Simulation summary

Formula & Space group & System & Method & Remark & Result \\
\hline
m-HfO2 & - & Zr-O pair (Zr_Hf–O_i), charge -1, spin 1/2, about C1 symmetry, nucleus: Hf with 8 O at 2.05 to 2.32 Å, 2.18 Å from the atom with the most spin & DFT-HSE06 & this charge is never the stable one & net spin on the atom (in its Voronoi cell) -0.013 electrons; net s spin on the atom (in its PAW sphere) -0.001 electrons; net p spin on the atom (in its PAW sphere) -0.001 electrons; net d spin on the atom (in its PAW sphere) -0.012 electrons \\
Ir_1 on Pt(100) & - & - & r2SCAN+rVV10 & functionals disagree on its spin & energy change on exchange with a surface atom -0.343 eV \\
fluorinated bixbyite In2O3(111), F areal density 3.4 × 10¹⁴ cm⁻² & - & reaction In* + 3 F* + Hdmae(g) → In vacancy + InF2(dmae)(g) + HF(g) (dmae = 2-dimethylaminoethoxide) at a top In atom (originally bonded to 3 O and 3 F), 1.78 nm² cell & rev-vdW-DF2//r2SCAN+rVV10 & r2SCAN+rVV10 missed its lab check on which materials etch & overall reaction energy per atom removed 4.73 eV \\
hydroxylated alpha-Al2O3 (0001) carrying 15.3 × 10¹⁴ bridging OH/cm² & - & band of the O-H stretch of OH bonded to Hf (one mode per cell) at the reacting site after the step O-H* + O-Hf(OH)3* → (O)2Hf(OH)2* + H2O (earlier: HfCl4 binds at O-H and loses Cl as HCl, then H2O replaces the grafted group's Cl with OH, releasing HCl (three times)), 1.4 nm² cell & rev-vdW-DF2 & the product may have lower forms & mean length of the stretching bonds 0.969 Å \\
bare hexagonal La2O3(0001) & - & ordered monolayer of the carboxylic acid C9H18O2 (R-COOH → RCOO* + H*, R = octyl, H* on a surface anion), 4.99 molecules per nm², 2 per cell & rev-vdW-DF2 & includes a rearrangement of the surface & number of gauche bonds in the tails 0 per cell; mean number of bonds to the surface 4 per molecule; mean bond length from the molecule's O to the surface's La 2.70 Å \\
outward hopping of O atoms at the stepped (211) facet of Rh & - & the most weakly bound atom of an adsorbed layer of 9.9 O atoms/nm² (7 per cell), with the others left on the surface, from its most stable site up to 2.15 Å deep to that on the surface & BEEF-vdW on rescaled rev-vdW-DF2 geometries & not checked against measurements; metastable, as a structure with another adatom moved lies lower; the saddle leads to a state with another adatom moved & overall barrier (without zero-point energy) 0.01 eV \\
polar orthorhombic (Pca21) Hf0.5Zr0.5O2 with Er on 6.25% of the cation sites and compensating vacancies on 1.56% of the O sites & - & (001) film at +2% biaxial strain, one quasi-random Hf15Zr15Er2O63 cell, uniform polarization reversal with the polar and spacer layers swapping roles & DFT-PBEsol & not checked against measurements & energy of the reversed state relative to the start, with the dopants left in place 8.7 meV per formula unit; spontaneous polarization (half the charge switched along c) 42.2 μC/cm² \\
F migration in bulk Mo & - & - & DFT-r2SCAN & this method missed its lab check & migration barrier of the interstitial F 0.22 eV \\
amorphous InGaZnO_x (In/Ga/Zn molar ratio 2/1/3) & - & O atom (neighbours In at 2.16 Å (which has 6 O), In at 2.17 Å (6 O), In at 2.19 Å (5 O), In at 2.20 Å (5 O); 2.98 Å from the defect) at an O vacancy (charge +2; the missing O was bonded to 2 In and 2 Zn; nearest metals In at 2.3 Å, In at 2.6 Å, Zn at 2.7 Å, Zn at 3.0 Å and Zn at 3.1 Å) & r2SCAN with half a core hole & such values missed their lab check; a learned potential made the glass & shift of the onset of the O K-edge absorption (relative to the same atom without the defect) -0.25 eV; shift of the centroid of the O K-edge absorption (relative to the same atom without the defect) -0.09 eV \\
wet-etch reaction in which aqueous HF2⁻ breaks the Ge-Ge bond of germanium modeled as a Ge(GeH3)(OH)F-GeH3 cluster & - & 3 further explicit waters, etchant at 1 mol/L, associative path & r2SCAN-D4/SMD//B3LYP-D4 & this method missed its lab check; ωB97M-V's barriers for Ge and SiGe are far above those from measured etch rates & Gibbs energy barrier at 25 °C (largest rise from the reactants or any minimum reached first) 116.3 kJ/mol; log10 of the Eyring rate per bond in s⁻¹ (25 °C, 1 mol/L of etchant) -7.6 \\
surface reaction HCOOH(ads) → HCOO(ads) + H(ads) on Ru(10-15) precovered with 1.8 ethylcyclopentadienyl groups per nm² & - & 1.69 nm² cell & r2SCAN+rVV10//rev-vdW-DF2 & the same calculation in rev-vdW-DF2 missed its lab check on clean surfaces' barriers; the clean surface's cell may differ in width & energy of the transition state less that on the clean surface, both relative to the gas 0.00 eV \\
diamond cubic Si & - & Ti interstitial defect, charge 0, spin 1, about C3v symmetry, nucleus: Si with 4 Si at 2.34 to 2.35 Å, 4.52 Å from the atom with the most spin, mean of 6 alike & r2SCAN on HSE06 geometries & the ground state is unsure & net spin on the atom (in its Voronoi cell) 0.004 electrons \\
an extra Sn atom in organosilicate glass (SiCOH) with one methyl group to three Si & - & mean over cells' lowest sites & DD-PBE0 on r2SCAN geometries & not checked against measurements; the glass is a bond-switching model & transition level above valence band (+2/+1) 4.38 eV; transition level above valence band (+1/0) 5.39 eV \\
amorphous InGaZnO_x (In/Ga/Zn molar ratio 3/1/2) & - & O atom (bonded to 2 In, 1 Ga and 1 Zn; 3.72 Å from the defect) at interstitial H (charge +1; as a hydroxyl; nearest metals Zn at 2.4 Å, In at 2.5 Å, Zn at 2.7 Å, In at 2.8 Å and Ga at 2.8 Å) & DFT-r2SCAN & not checked against measurements; a learned potential made the glass; without the cell's charged background, about 0.2 eV higher per unit of positive charge; with the core hole its sign may differ & initial-state O 1s binding-energy shift (relative to its element's mean in the defect-free film) 0.27 eV; initial-state O 1s binding-energy shift (relative to the same atom without the defect) 0.08 eV \\
wurtzite AlN & P63mc & Y on Al's site next to Zn on Al's site, charge +1, spin 1, about C1 symmetry, nucleus: Y with 5 N at 2.14 to 2.86 Å, part of the defect, 2.18 Å from the atom with the most spin & r2SCAN on HSE06 geometries & - & net spin on the atom (in its Voronoi cell) 0.040 electrons \\
RuAl & Pm-3m, No. 221 & randomly placed Zr atoms on Al sites, 11.8 per 100 lattice sites, or 24% of the Al sites, atoms at rest, averaged over directions & PBEsol + Kubo-Greenwood & - & residual resistivity 47.8 μΩ cm; residual resistivity per defect concentration 4.1 μΩ cm per % of sites \\